Computed values

Formula  Case  Functional  Remark  Result
bilayer of a-Al$_{2}$O$_{3}$ on top of a-SiO$_{2}$  O atom (bonded to 3 Si at 1.70 to 1.83 Å; 4.1 Å from the defect's centre; 2.0 Å into the amorphous SiO2 from the interface) at an O vacancy (charge +2; 3.1 Å into the amorphous SiO2 from the interface) in a stack  HSE06  one small model of the interface; atoms move off their sites  ground-state O partial charge from intrinsic atomic orbitals -0.84 e
bare α-Al2O3(0001)  C atom (in C4H10AlO; bonded to 3 H and Al, and to Al of the surface) of reacted AlMe2(OiPr) (split into C4H10AlO (on Al and O) and CH3 (on Al)), coverage 0.73 per nm²  HSE06 ΔSCF on r²SCAN+rVV10 geometries  not checked against measurements; other products may be lower  chemical shift of the carbon 1s binding energy relative to carbon bound to 3 H and Al in dimethylaluminium isopropoxide vapour 0.18 eV